| formula | symmetry | system | theory | remark | result |
|---|---|---|---|---|---|
| Mg2 O3 S1 Zr1 | Cm, no. 8 | - | DFT (PBEsol) | doubtful | mh* (harmonic average over directions) 0.728 m_0 |
| VZnBr4 | C2/m | - | rVV10 | not the ground state; without LO-TO splitting | top zone-centre optical mode 234 1/cm |
| CoRhF6 (cobalt rhodium fluoride) | R-3, no. 148 | - | PET-OMat-S (machine-learned potential) | - | elastic stiffness coefficient c44 42.92 GPa; Poisson's ratio from the Hill-averaged bulk and shear moduli 0.156; vL (polycrystal) 3.926 km s⁻¹; aggregate shear-wave velocity VS 2.506 km s⁻¹; θD from the mean sound velocity 349.0 K |
| MgAg2Al2 intermetallic | C2/m, no. 12 | at p = 3 GPa | SCAN+rVV10 | - | density of states within about 0.2 eV of the Fermi energy 0.248 states/eV per atom |
| O2 Sr1 Te1 Zr1 | P4mm, no. 99 | - | r2SCAN meta-GGA | doubtful: two programs disagree under PBEsol | direction-averaged lattice contribution to the thermal conductivity at 300 K 8.546 W/(m K); κL perpendicular to c at 300 K 10.12 W/(m K); isotopically pure lattice thermal conductivity κ_pure at 300 K, averaged over x, y and z 8.672 W/(m K) |
| GaAl4P5 (gallium aluminum phosphide) | I-4, no. 82 | +1.6% isotropic strain within the (001) plane | BEEF-vdW | - | strain energy 4.200 meV per atom; average in-plane normal stress (+ tensile, − compressive) 2.002 GPa |
| KMg4Sb3 (potassium magnesium antimonide) | P4/mmm, no. 123 | - | MS0 | - | formation energy per atom -0.47 eV atom⁻¹ |
| Ga3Al4Sb7 (gallium aluminum antimonide) | R3m, no. 160 | - | DFT (PBEsol) | - | compression modulus 53 GPa |